{"formula": "triclinic PdAgF₆", "sg": "P1̄, #2", "xc": "r2SCAN meta-GGA", "local magnetic moment on Pd [μB]": 0.05}
{"formula": "tetragonal AlFe₃", "sg": "I4/mmm, #139", "xc": "r2SCAN meta-GGA", "local magnetic moment on Al [μB]": -0.12}
{"formula": "orthorhombic NiCmO₃", "sg": "Pnma, #62", "xc": "r²SCAN+U", "local magnetic moment on Ni [μB]": 1.27, "μ_Cm [μB]": 6.31}
{"formula": "triclinic UCu₂KBr₈", "sg": "P1̄, #2", "xc": "r²SCAN+U", "local magnetic moment on Cu [μB]": -0.28, "local magnetic moment on U [μB]": 1.94}
{"formula": "trigonal UInLiBr₆", "sg": "P3̄1c, #163", "xc": "r²SCAN+U", "local magnetic moment on U [μB]": 1.98}
{"formula": "orthorhombic VCoS₂", "sg": "Pnma, #62", "xc": "r2SCAN meta-GGA", "local magnetic moment on Co [μB]": -1.65, "local magnetic moment on V [μB]": 1.58}
{"formula": "V5Cr4Pd", "sg": "P4/mmm", "xc": "r2SCAN meta-GGA", "local magnetic moment on Pd [μB]": -0.11}
{"formula": "Y2Ag2Al", "sg": "Immm", "xc": "r2SCAN meta-GGA", "local magnetic moment on Y [μB]": 0.09}
{"formula": "monoclinic InRuSc₄", "sg": "C2/c, #15", "xc": "r2SCAN meta-GGA", "local magnetic moment on Ru [μB]": -0.09}
{"formula": "Fe3Ni12Ru", "sg": "P4/mmm", "xc": "r2SCAN meta-GGA", "local magnetic moment on Ru [μB]": 1.70}
{"formula": "NaNp2F8", "sg": "P-1", "xc": "r²SCAN+U", "local magnetic moment on Np [μB]": 3.06}
{"formula": "tetragonal CuCoSc₂", "sg": "P4/mmm, #123", "xc": "r2SCAN meta-GGA", "local magnetic moment on Sc [μB]": -0.17, "local magnetic moment on Co [μB]": 1.40}